Compound, Method, Remark, Thermochemical threshold at 0 K [eV]
gas-phase dissociative ionization e⁻ + Zr(CH2Ph)Cl3 → ZrCl3⁺ + CH2Ph + 2 e⁻, B2GP-PLYP-D3(BJ)//ωB97X-D3(BJ), not checked against measurements; spin-contaminated, 10.83
the gas-phase dissociative ionization e⁻ + GePhCl3 → GeCl3 + Ph⁺ + 2 e⁻, r2SCAN-D4//ωB97X-D3(BJ), not checked against measurements, 11.65
electron-impact cracking of Ru(OH)3 gas to Ru(OH)2⁺ + OH + 2e⁻, r2SCAN-D4//ωB97X-D3(BJ), not checked against measurements; a ground state's spin is unsure, 11.63
"dissociative attachment (e + TeCl → Te⁻ + Cl, gas phase)", r2SCAN-D4//ωB97X-D3(BJ), not checked against measurements, 0.79
Br-loss channel forming AlF2⁻ in DEA to gaseous AlF2Br, ωB97M-V//ωB97X-D3(BJ), not checked against measurements, 2.19
Br⁻ + CHI⁺ ion-pair channel of gas-phase CHBrI under electron impact, CCSD(T)//ωB97X-D3(BJ), not checked against measurements, 8.25
the gas-phase dissociative electron attachment e⁻ + SeH(NEtMe) → Se(NEtMe) + H⁻, B2GP-PLYP-D3(BJ)//ωB97X-D3(BJ), not checked against measurements, 2.10
gas-phase ion-pair formation e⁻ + PH2(NEtMe) → PH(NEtMe)⁺ + H⁻ + e⁻, B2GP-PLYP-D3(BJ)//ωB97X-D3(BJ), not checked against measurements, 9.05